Computed values

r2SCAN+rVV10 gives the (114) Co<sub>4</sub>Mo<sub>3</sub>MgGe<sub>4</sub> surface (I-42m) (spin polarization neglected) (remark: may be polar) a γ<sub>surf</sub> of 2.75 J/m^2.
r2SCAN+rVV10 predicts that the (10-2) GaMn<sub>2</sub>AgTe<sub>4</sub> surface (C2) has a γ<sub>surf</sub> of 0.55 J/m^2.
r2SCAN meta-GGA predicts that the (210) AgCs<sub>3</sub>O surface (Pm-3m) (remark: perhaps lowered by a distortion) has a γ<sub>surf</sub> of 0.13 J/m^2.
r2SCAN meta-GGA predicts that the (210) B2 ReTi surface has a γ<sub>surf</sub> of 3.04 J/m^2.
r2SCAN meta-GGA predicts that the (211) GaCoRh<sub>2</sub> surface (Fm-3m) has a γ<sub>surf</sub> of 2.10 J/m^2.
r2SCAN+U predicts that the (100) facet of lithium iron(III) diphosphate (LiFeP<sub>2</sub>O<sub>7</sub>) (P-1) (remark: may be polar) has a γ<sub>surf</sub> of 0.42 J/m^2.
r2SCAN meta-GGA predicts that the (331) surface of NiPd6Sb (Fm-3m) has a γ<sub>surf</sub> of 1.48 J/m^2.
r2SCAN meta-GGA predicts that the (100) ReNbBiO<sub>6</sub> surface (P2<sub>1</sub>) has a γ<sub>surf</sub> of 0.92 J/m^2.
r2SCAN meta-GGA gives the (101) Sn<sub>2</sub>Al<sub>3</sub>Nb<sub>15</sub> surface (P-4m2) a γ<sub>surf</sub> of 2.18 J/m^2.
r2SCAN meta-GGA gives the (110) Au<sub>3</sub>Os<sub>5</sub>Ta<sub>24</sub> surface (P4/mmm) a γ<sub>surf</sub> of 2.60 J/m^2.
r2SCAN meta-GGA predicts that the (210) Cr<sub>3</sub>CdS<sub>4</sub> surface (Pmn2<sub>1</sub>) (remark: perhaps lowered by a distortion) has a γ<sub>surf</sub> of 0.36 J/m^2.
r2SCAN+rVV10 gives the (010) surface of Hg3Cd4Te6I2 (Cm) a γ<sub>surf</sub> of 0.26 J/m^2.
r2SCAN meta-GGA gives the (101) surface of YMn4Al8 (I4/mmm) a γ<sub>surf</sub> of 1.64 J/m^2.
r2SCAN meta-GGA predicts that the (100) surface of MgNiAs (Pnma) (no spin) has a γ<sub>surf</sub> of 0.97 J/m^2.
r2SCAN meta-GGA predicts that the (001) In<sub>3</sub>Pd<sub>2</sub>Co<sub>4</sub>Hf<sub>3</sub> surface (I4/mmm) (alternate slab termination) has a γ<sub>surf</sub> of 1.79 J/m^2.
r2SCAN meta-GGA predicts that the (112) surface of MnFeSi (Pnma) has a γ<sub>surf</sub> of 1.95 J/m^2.
r2SCAN meta-GGA gives the (101) ThPtO surface (P4/nmm) a γ<sub>surf</sub> of 1.12 J/m^2.
r2SCAN meta-GGA predicts that the (01-15) facet of hafnium mononitride (HfN) (R-3m) has a γ<sub>surf</sub> of 1.90 J/m^2.
r2SCAN meta-GGA gives the (110) tetragonal iron hemiboride surface (I4/mcm) a γ<sub>surf</sub> of 3.05 J/m^2.
r2SCAN+rVV10 predicts that the (110) NiK<sub>2</sub>As<sub>2</sub> surface (Cmcm) (spin polarization neglected) has a γ<sub>surf</sub> of 0.38 J/m^2.
r2SCAN+rVV10 gives the (10-2) facet of cesium monoantimonide (CsSb) (P2<sub>1</sub>/c) a γ<sub>surf</sub> of 0.24 J/m^2.
r2SCAN meta-GGA predicts that the (121) CdBaAs<sub>2</sub> surface (Imm2) has a γ<sub>surf</sub> of 0.56 J/m^2.
GGA-PBEsol gives the (331) surface of zinc-blende MnN (F-43m) (no spin) a γ<sub>surf</sub> of 1.69 J/m^2.
r2SCAN+rVV10 gives the (10-17) As<sub>4</sub>Te<sub>4</sub>ICl<sub>3</sub> surface (R3m) a γ<sub>surf</sub> of 0.26 J/m^2.
r2SCAN meta-GGA predicts that the (001) Fe<sub>5</sub>TaC surface (P4/mmm) has a γ<sub>surf</sub> of 1.89 J/m^2.
GGA-PBEsol gives the (20-23) AlMn<sub>3</sub>Ti<sub>2</sub> surface (P6<sub>3</sub>/mmc) (spin polarization neglected) a γ<sub>surf</sub> of 2.98 J/m^2.
r2SCAN meta-GGA predicts that the (0001) KSiB<sub>3</sub> surface (R-3m) has a γ<sub>surf</sub> of 0.88 J/m^2.
r2SCAN meta-GGA predicts that the (100) surface of Cs4AgSb2Cl12 (P4/mmm) (remark: perhaps lowered by a distortion) has a γ<sub>surf</sub> of 0.15 J/m^2.
r2SCAN meta-GGA predicts that the (11-21) Mn<sub>3</sub>SiB surface (P-6m2) has a γ<sub>surf</sub> of 1.63 J/m^2.
r2SCAN+rVV10 predicts that the (101) BiSrCs surface (Pnma) has a γ<sub>surf</sub> of 0.38 J/m^2.
r2SCAN meta-GGA gives the (101) CuYS<sub>2</sub> surface (Pnma) a γ<sub>surf</sub> of 0.55 J/m^2.
r2SCAN meta-GGA gives the (112) FeThY<sub>2</sub>C<sub>3</sub> surface (P4/mmm) a γ<sub>surf</sub> of 1.39 J/m^2.